DFT results

Crystal, Space group, Case, Method, Remark, Result
orthorhombic V₂Al₅Zn, "Cmmm, #65", -, BLYP, -, DOS near E_F (about ±0.4 eV) 0.482 states/eV per atom
cubic Au₃Ga, "Pm3̄m, #221", -, DFT (PBEsol), -, DOS near E_F (about ±0.4 eV) 0.385 states/eV per atom; largest normal-mode wavenumber at the simulation cell's Brillouin-zone center 165.5 cm-1
LaPbO, P4/nmm, -, HSE06 hybrid DFT, doubtful, DOS near E_F (about ±0.4 eV) 0.240 states/eV per atom
trigonal Ti₂Mo₂S₅Te₃, "P3m1, #156", +0.75% strain applied along the [11̄00] axis, HSE12s, -, DOS near E_F (about ±0.4 eV) 0.212 states/eV per atom
tetragonal YbLuCo₄, "I4̄m2, #119", -, HISS, -, DOS near E_F (about ±0.4 eV) 0.249 states/eV per atom; spin polarisation of the electronic states near the Fermi level -15.84 %; largest on-site spin moment 1.818 μB
CaAuLi, Cm, -, DFT (PBEsol), -, DOS near E_F (about ±0.4 eV) 0.488 states/eV per atom
monoclinic LuHfPd₂, "Pm, #6", -, DFT (PBEsol), -, DOS near E_F (about ±0.4 eV) 0.602 states/eV per atom; ΔH_mix relative to LuPd (Cmcm) and HfPd (Cmcm) 18.40 meV per atom
CoPtNi2N, P4/mmm, -, r2SCAN-L, not the ground state, DOS near E_F (about ±0.4 eV) 1.327 states/eV per atom; spin polarisation of the electronic states near the Fermi level -1.56 %; largest on-site spin moment 1.431 μB
Co6ZnGaPb4, P6/mmm, -, r2SCAN meta-GGA, doubtful: the cell isn't fully relaxed, DOS near E_F (about ±0.4 eV) 0.636 states/eV per atom; spin polarisation of the electronic states near the Fermi level -43.24 %; largest on-site spin moment 1.780 μB
rhombohedral Pd₃Mg, "R3̄m, #166", -, r2SCAN+SOC, -, DOS near E_F (about ±0.4 eV) 0.779 states/eV per atom
tetragonal Ta₂Nb₂Fe, "I4/mmm, #139", -, HISS, -, DOS near E_F (about ±0.4 eV) 0.732 states/eV per atom; spin polarisation of the electronic states near the Fermi level -3.29 %; largest on-site spin moment 2.632 μB
Sc3GaN, Pm-3m, -, HISS+SOC, -, DOS near E_F (about ±0.4 eV) 0.369 states/eV per atom